amorphous oxide with a metal composition of In:Ga:Zn = 1:3:2, Ga atom (bonded to 4 O at 1.83 to 2.02 Å), defect-free, melt-quenched sample 8
functional: DFT (r2SCAN)
remark: such values missed their lab check; a learned potential made the glass
gallium-71 quadrupolar coupling C_Q: -22.3 MHz
electric-field-gradient (EFG) asymmetry η: 0.47

amorphous Ga2O3 (a-Ga2O3), Ga atom (bonded to 5 O; 3.41 Å from the defect) at interstitial H (charge -1; as H on metal; nearest metals Ga at 1.5 Å, Ga at 2.6 Å, Ga at 3.4 Å, Ga at 3.4 Å and Ga at 3.5 Å)
functional: DFT (r2SCAN)
remark: such values missed their lab check; a learned potential made the glass; usually not the lowest form at this charge
gallium-71 quadrupolar coupling C_Q: -20.0 MHz
electric-field-gradient (EFG) asymmetry η: 0.54

amorphous In-Ga-O with In:Ga = 1:2, Ga atom (bonded to 4 O; 3.72 Å from the defect) at an O vacancy holding one H (charge -1; as H on metal; the missing O was bonded to 2 In and 2 Ga; nearest metals In at 1.8 Å, Ga at 2.0 Å, In at 2.1 Å, Ga at 2.5 Å and Ga at 3.7 Å)
functional: LAK on r2SCAN geometries
remark: such values missed their lab check; a learned potential made the glass; metals trap two of the electrons, and in HSE06 such forms are almost never as stable as charge +1
gallium-71 quadrupolar coupling C_Q: -17.0 MHz

amorphous oxide with a metal composition of In:Ga:Zn = 1:4:1, Ga atom (bonded to 6 O at 1.92 to 2.04 Å), defect-free, melt-quenched sample 4
functional: HSE06 on r2SCAN geometries
remark: such values missed their lab check; a learned potential made the glass
gallium-71 quadrupolar coupling C_Q: 12.0 MHz

amorphous Ga-Zn-O with Ga:Zn = 2:1, Ga atom (bonded to 4 O at 1.82 to 1.88 Å) (the 4th highest in coupling of 4 such), defect-free, melt-quenched sample 3
functional: HSE06 on r2SCAN geometries
remark: such values missed their lab check; a learned potential made the glass
gallium-71 quadrupolar coupling C_Q: -15.0 MHz

amorphous Ga-Zn-O with Ga:Zn = 5:1, Ga atom (bonded to 5 O at 1.87 to 2.18 Å), defect-free, melt-quenched sample 4
functional: DFT (r2SCAN)
remark: such values missed their lab check; a learned potential made the glass
gallium-71 quadrupolar coupling C_Q: 22.0 MHz
electric-field-gradient (EFG) asymmetry η: 0.44

amorphous oxide with a metal composition of In:Ga:Zn = 3:2:1, Ga atom (bonded to 4 O; 2.99 Å from the defect) at interstitial H (charge -1; as H on metal; nearest metals Zn at 1.7 Å, In at 2.0 Å, Ga at 3.0 Å, In at 3.3 Å and Zn at 3.4 Å)
functional: LAK on r2SCAN geometries
remark: such values missed their lab check; a learned potential made the glass; usually not the lowest form at this charge; includes a lasting rearrangement of the glass
gallium-71 quadrupolar coupling C_Q: 27.5 MHz

amorphous Ga-Zn-O with Ga:Zn = 1:1, Ga atom (bonded to 4 O; 3.46 Å from the defect) at an O vacancy with one H 2.4 Å away (charge -1; as H on metal; the missing O was bonded to 1 Ga and 2 Zn; the metals nearest to the vacant site are Ga at 1.4 Å, Zn at 1.6 Å, Zn at 1.7 Å, Ga at 3.3 Å and Ga at 3.4 Å)
functional: DFT (r2SCAN)
remark: such values missed their lab check; a learned potential made the glass; metals trap two of the electrons
gallium-71 quadrupolar coupling C_Q: 20.7 MHz
electric-field-gradient (EFG) asymmetry η: 0.18

amorphous InGaZnO4 of low density (5.53 g/cm³), Ga atom (bonded to 4 O; 3.51 Å from the defect) at two interstitial H from a split H2 (charge 0; as one H on metal and a hydroxyl; the metals nearest to either H are Zn at 1.6 Å, Ga at 2.4 Å, Zn at 2.5 Å, Ga at 2.6 Å and Zn at 2.7 Å)
functional: HSE06 on r2SCAN geometries
remark: such values missed their lab check; a learned potential made the glass
gallium-71 quadrupolar coupling C_Q: 19.1 MHz

amorphous oxide with a metal composition of In:Ga:Zn = 1:3:6, Ga atom (neighbours O at 1.80, 1.81, 1.85 and 1.86 Å; nearest metal Zn at 2.97 Å; 2.17 Å from the defect) at interstitial H (charge +1; as a hydroxyl; nearest metals Ga at 2.2 Å, Zn at 2.3 Å, Zn at 2.3 Å, Zn at 2.7 Å and Zn at 2.8 Å)
functional: DFT (r2SCAN)
remark: such values missed their lab check; a learned potential made the glass; includes a lasting rearrangement of the glass
gallium-71 quadrupolar coupling C_Q: 9.8 MHz
electric-field-gradient (EFG) asymmetry η: 0.77

amorphous In-Ga-O with In:Ga = 1:5, Ga atom (bonded to 4 O; to 5 O without the defect; 3.70 Å from the defect) at an O vacancy (charge 0; the missing O was bonded to 1 In and 2 Ga; nearest metals Ga at 1.3 Å, Ga at 1.4 Å, In at 2.6 Å, Ga at 3.3 Å and In at 3.7 Å)
functional: DFT (r2SCAN)
remark: such values missed their lab check; a learned potential made the glass; the sign means little, as η is near 1
gallium-71 quadrupolar coupling C_Q: -16.1 MHz
electric-field-gradient (EFG) asymmetry η: 0.90

amorphous In-Ga-Zn oxide (In:Ga:Zn = 2:1:3), Ga atom (bonded to 4 O; 2.63 Å from the defect) at interstitial H (charge -1; as a hydroxyl; nearest metals Ga at 2.3 Å, Zn at 2.6 Å, Ga at 2.6 Å, In at 2.8 Å and In at 2.8 Å)
functional: HSE06 on r2SCAN geometries
remark: such values missed their lab check; a learned potential made the glass; metals trap two of the electrons, and in HSE06 such forms are almost never as stable as charge +1; includes a lasting rearrangement of the glass
gallium-71 quadrupolar coupling C_Q: 9.7 MHz

amorphous In-Ga-O with In:Ga = 2:1, Ga atom (bonded to 6 O; 3.39 Å from the defect) at interstitial H (charge -1; as H on metal; nearest metals In at 1.9 Å, In at 1.9 Å, Ga at 2.3 Å, In at 3.2 Å and Ga at 3.3 Å)
functional: HSE06 on r2SCAN geometries
remark: such values missed their lab check; a learned potential made the glass; usually not the lowest form at this charge; the sign means little, as η is near 1
gallium-71 quadrupolar coupling C_Q: -11.1 MHz

amorphous In-Ga-Zn oxide (In:Ga:Zn = 1:2:1), Ga atom (with a share of the trapped electrons; neighbours O at 1.96, 1.98 and 2.01 Å; H at 1.76 Å; nearest metal Ga at 2.43 Å; 1.36 Å from the defect) at an O vacancy holding one H (charge -1; as H on metal; the missing O was bonded to 2 Ga and 1 Zn; nearest metals Ga at 1.4 Å, Ga at 2.1 Å, Zn at 2.6 Å, Ga at 2.9 Å and Ga at 3.1 Å)
functional: HSE06 on r2SCAN geometries
remark: such values missed their lab check; a learned potential made the glass; it may ionize in a larger cell; metals trap two of the electrons, and in HSE06 such forms are almost never as stable as charge +1
gallium-71 quadrupolar coupling C_Q: 14.8 MHz
electric-field-gradient (EFG) asymmetry η: 0.65

amorphous In-Ga-Zn oxide (In:Ga:Zn = 2:1:2), Ga atom (bonded to 4 O at 1.80 to 1.88 Å), defect-free, quenched sample 7
functional: DFT (r2SCAN)
remark: such values missed their lab check; a learned potential made the glass
gallium-71 quadrupolar coupling C_Q: -15.6 MHz
electric-field-gradient (EFG) asymmetry η: 0.49

amorphous Ga-Zn-O with Ga:Zn = 1:2, Ga atom (bonded to 4 O; 3.97 Å from the defect) at an O vacancy holding one H (charge -1; as H on metal; the missing O was bonded to 4 Zn; nearest metals Zn at 1.8 Å, Zn at 1.8 Å, Zn at 2.0 Å, Zn at 2.2 Å and Ga at 3.1 Å)
functional: HSE06 on r2SCAN geometries
remark: such values missed their lab check; a learned potential made the glass; it may ionize in a larger cell; metals trap two of the electrons, and in HSE06 such forms are almost never as stable as charge +1
gallium-71 quadrupolar coupling C_Q: 13.5 MHz

amorphous In-Ga-Zn oxide (In:Ga:Zn = 2:3:1), Ga atom (bonded to 4 O; 2.91 Å from the defect) at an O vacancy (charge 0; the missing O was bonded to 2 In and 1 Ga; nearest metals Ga at 1.5 Å, In at 2.4 Å, In at 2.5 Å, Zn at 2.9 Å and Ga at 2.9 Å)
functional: DFT (r2SCAN)
remark: such values missed their lab check; a learned potential made the glass
gallium-71 quadrupolar coupling C_Q: -10.2 MHz
electric-field-gradient (EFG) asymmetry η: 0.76

amorphous In-Ga oxide (In:Ga = 1:1), Ga atom (bonded to 4 O; 3.98 Å from the defect) (the higher in coupling of 2 such) at an O vacancy (charge 0; the missing O was bonded to 1 In and 2 Ga; nearest metals Ga at 1.5 Å, Ga at 1.7 Å, In at 2.3 Å, In at 3.5 Å and In at 3.6 Å)
functional: LAK on r2SCAN geometries
remark: such values missed their lab check; a learned potential made the glass
gallium-71 quadrupolar coupling C_Q: 21.3 MHz